SevenNet-l3i5 (machine-learned potential) run on trigonal Al2AsSb (space group P3m1), neutral arsenic interstitial, 36-atom cell, from the pure elements finished: E_form = 1.50 eV
LDA run on orthorhombic Co3PdSi8 (space group Cmmm), neutral silicon vacancy (next to 4 Co and 6 Si), 24-atom cell, from the pure elements finished: E_form = 2.75 eV
PBE+D3 run on sulfohalite (ClFNa6O8S2), neutral sulfur vacancy, 36-atom cell, from the pure elements (remark: doubtful: it includes the strain energy of another functional's geometry) finished: E_form = 12.82 eV
PBE+D3(BJ) run on hexagonal MoSe4W (space group P-6m2), neutral tungsten vacancy, 24-atom cell, from the pure elements finished: E_form = 4.84 eV
SevenNet-l3i5 (machine-learned potential) run on cubic OZn (space group F-43m), neutral zinc vacancy, 32-atom cell, Zn-rich finished: E_form = 5.23 eV
LDA run on rhombohedral Al2InO6Sc (space group R3), neutral aluminum vacancy (site 1 of 2), 40-atom cell, from the pure elements (remark: doubtful: it includes the strain energy of another functional's geometry) finished: E_form = 12.81 eV
PBE+D3(BJ) run on rhombohedral MoS4W (space group R3m), neutral sulfur vacancy (site 4 of 4), 24-atom cell, from the pure elements finished: E_form = 3.31 eV
PET-OMAD-S (machine-learned potential) run on 1T-PtSe2 (space group P-3m1), neutral Se-on-Pt antisite, under +1.5% of biaxial strain in the (0001) plane, 27-atom cell, Pt-rich (remark: doubtful: it includes the strain energy of another functional's geometry) finished: E_form = 2.06 eV
PBE+D3 run on Cd6S3Se2Te (space group Cm), neutral S-on-Se antisite (site 2 of 2), 36-atom cell, from the pure elements (remark: doubtful: it includes the strain energy of another functional's geometry) finished: E_form = -0.35 eV
optB86b-vdW run on BN (space group P-6m2), neutral B interstitial, 48-atom cell, N-rich (remark: doubtful: it includes the strain energy of another functional's geometry) finished: E_form = 8.60 eV
LDA run on Ga2In3As5 (space group Cm), neutral Ga vacancy (site 1 of 2), 40-atom cell, from the pure elements (remark: doubtful: it includes the strain energy of another functional's geometry) finished: E_form = 3.26 eV
LDA run on monoclinic Cd4MgSe6Zn (space group Pm), neutral selenium vacancy (site 2 of 6), 24-atom cell, from the pure elements finished: E_form = 2.70 eV
PBE run on KBBF (BBe2F2KO3), neutral potassium vacancy, 36-atom cell, from the pure elements finished: E_form = 6.23 eV
PBEsol run on hexagonal Se4Ti3 (space group P63/m), neutral titanium vacancy, 28-atom cell, Se-rich finished: E_form = -0.16 eV
PBE run on h-MgO, neutral magnesium vacancy, 32-atom cell, Mg-rich finished: E_form = 8.31 eV
PBE+D3(BJ) run on trigonal Ga4SSe2Te (space group P3m1), neutral interstitial hydrogen atom, 32-atom cell, from the pure elements finished: E_form = 1.71 eV
MACE-MPA-0 (machine-learned potential) run on trigonal HfMoSe3Te (space group P3m1), neutral selenium-on-hafnium antisite, 24-atom cell, from the pure elements (remark: doubtful: it includes the strain energy of another functional's geometry) finished: E_form = 3.37 eV
rev-vdW-DF2 run on hexagonal Mo3S8Ti (space group P-6m2), neutral sulfur vacancy (site 4 of 4), 36-atom cell, from the pure elements finished: E_form = 3.28 eV
PBE run on Cd2InGa3O8 (space group R-3m), neutral Cd-on-Ga antisite, 28-atom cell, from the pure elements finished: E_form = 3.68 eV
r2SCAN+rVV10 run on CdAs2O6 (space group P-31m), neutral As vacancy, 27-atom cell, from the pure elements (remark: doubtful: it includes the strain energy of another functional's geometry) finished: E_form = 12.08 eV
revPBE run on Ge3Si3N8 (space group Imm2), neutral N interstitial, 28-atom cell, from the pure elements (remark: doubtful: it includes the strain energy of another functional's geometry) finished: E_form = 4.76 eV
PET-OMat-S (machine-learned potential) run on orthorhombic S3W (space group Imma), neutral sulfur vacancy (3-fold site), 32-atom cell, S-rich finished: E_form = 1.30 eV
RPBE run on rhombohedral Mg2O6SiTi (space group R3), neutral magnesium-on-titanium antisite, 40-atom cell, from the pure elements (remark: doubtful: it includes the strain energy of another functional's geometry) finished: E_form = 6.40 eV
PBE run on monoclinic HfO8TiZr2 (space group Pm), neutral interstitial lithium atom, 24-atom cell, from the pure elements finished: E_form = 0.43 eV